Compound & System & Functional & Transition-state O–H bond length for the bond being broken [Å] & Magnitude of the TS imaginary frequency with the slab atoms held fixed [cm^-1] & Total net Bader charge of the adsorbed species in the TS geometry [e] & Zero-point energy correction to the forward activation energy [eV] \\
\hline
CH3CH2OH* → CH3CH2O* + H* on Mo(110) already carrying 3.6 × 10¹⁴ PF3/cm² & in-plane cell area 1.12 nm² & rev-vdW-DF2 & 1.18 & 988 & -0.26 & -0.19 \\
HCOOH* dissociating to HCOO* + H* on Ru(10-15) at 2.4 Me-amd/nm² & 1.69 nm² cell, Me-amd: N,N'-dimethylacetamidinate & rev-vdW-DF2 & 1.34 & 1229 & -0.43 & -0.19 \\
CH3CH(CH3)OH* → CH3CH(CH3)O* + H* on Ir(111) already carrying 2.9 × 10¹⁴ CH2CHCH2/cm² & in-plane cell area 1.03 nm² & rev-vdW-DF2 & 1.43 & 921 & -0.23 & -0.20 \\